{"compound": "B6N3Sb2P", "space_group": "P31m", "method": "r2SCAN+SOC", "remark": "doubtful: the cell and its end members may not have kept one structure", "energy relative to the composition-weighted average of B2NP and B2NSb in their P3m1 forms [meV/atom]": 51.13}